RuO3(OH)* fragmentation step giving RuO3* + OH* on an Ru(0001) slab by harmonic transition-state theory on optB88-vdW//rev-vdW-DF2 (remark: the same calculation in rev-vdW-DF2 missed its lab check on barriers) -> log10(k_f/s⁻¹) at 200 °C 12.1, log10(k_f/s⁻¹) at 300 °C 12.3, log10(k_f/s⁻¹) at 400 °C 12.4, log10 of the reverse rate constant in s⁻¹ at 300 °C, per site at unit coverages 8.3
decomposition of surface-bound CH3N(CH2)CH3 to surface-bound CH3N(CH)CH3 and hydrogen adatom on Cu(111) by harmonic transition-state theory on r²SCAN+rVV10//rev-vdW-DF2 (remark: the same calculation in rev-vdW-DF2 missed its lab check on barriers) -> log10(k_f/s⁻¹) at 200 °C 4.4, log10(k_f/s⁻¹) at 300 °C 6.0, log10(k_f/s⁻¹) at 400 °C 7.1, log10 of the reverse rate constant in s⁻¹ at 300 °C, per site at unit coverages 7.7
elementary step Si2H6(ads) + I(ads) → SiH3SiH2(ads) + HI(ads) on tetragonal MoSi2(112) with Si termination by harmonic transition-state theory on r²SCAN+rVV10//rev-vdW-DF2 (remark: the same calculation in rev-vdW-DF2 missed its lab check on barriers) -> log10 k_fwd (s⁻¹ per site, unit coverages) at 200 °C 1.0, log10 k_fwd (s⁻¹ per site, unit coverages) at 300 °C 2.9, log10 k_fwd (s⁻¹ per site, unit coverages) at 400 °C 4.2, log10 of the reverse rate constant in s⁻¹ at 300 °C, per site at unit coverages 8.3
H loss from cyclo[CCCH2CHCHCHCH2CH]* to the surface, giving cyclo[CCCH2CHCHCCH2CH]* + H*, on Rh(211) by harmonic transition-state theory on optB88-vdW//rev-vdW-DF2 (remark: the same calculation in rev-vdW-DF2 missed its lab check on barriers) -> log10(k_f/s⁻¹) at 200 °C 3.0, log10(k_f/s⁻¹) at 300 °C 4.8, log10(k_f/s⁻¹) at 400 °C 6.0, log10 of the reverse rate constant in s⁻¹ at 300 °C, per site at unit coverages 7.2
the reaction W(C2H5)F2* → W(C2H5)F* + F* on W(110) by harmonic transition-state theory on optB88-vdW//rev-vdW-DF2 (remark: the same calculation in rev-vdW-DF2 missed its lab check on barriers) -> log10(k_f/s⁻¹) at 200 °C 10.2, log10(k_f/s⁻¹) at 300 °C 10.8, log10(k_f/s⁻¹) at 400 °C 11.2, log10 of the reverse rate constant in s⁻¹ at 300 °C, per site at unit coverages 9.3
reaction NH3* + Cl* → NH2* + HCl* on the Mo(111) surface by harmonic transition-state theory on RPBE//rev-vdW-DF2 (remark: freeing the products takes more than this barrier; a reactant or product has no intact minimum) -> log10 k_fwd (s⁻¹ per site, unit coverages) at 200 °C -5.2, log10 k_fwd (s⁻¹ per site, unit coverages) at 300 °C -2.1, log10 k_fwd (s⁻¹ per site, unit coverages) at 400 °C 0.1
reaction Ti(CH3CH(CH3)O)2* + H* → Ti(CH3CH(CH3)O)* + CH3CH(CH3)OH* on Al-terminated γ-TiAl(110) by harmonic transition-state theory on r²SCAN+rVV10//rev-vdW-DF2 (remark: the same calculation in rev-vdW-DF2 missed its lab check on barriers; the energy of spin polarization is rev-vdW-DF2's; the saddle is only one stage's, and another may be higher; DFT didn't follow the whole path; the slab's lower magnetic state isn't used) -> log10 k_fwd (s⁻¹ per site, unit coverages) at 200 °C -15.1, log10 k_fwd (s⁻¹ per site, unit coverages) at 300 °C -10.1, log10 k_fwd (s⁻¹ per site, unit coverages) at 400 °C -6.5, log10 of the reverse rate constant in s⁻¹ at 300 °C, per site at unit coverages 9.0
cyclo[CH(SiI)CHCHCHCH](a) → Cp(a) + SiI(a) step on a CoSi2(111) slab with Si termination by harmonic transition-state theory on optB88-vdW//rev-vdW-DF2 (remark: the same calculation in rev-vdW-DF2 missed its lab check on barriers) -> log10(k_f/s⁻¹) at 200 °C 8.7, log10(k_f/s⁻¹) at 300 °C 9.7, log10(k_f/s⁻¹) at 400 °C 10.4, log10 of the reverse rate constant in s⁻¹ at 300 °C, per site at unit coverages 10.5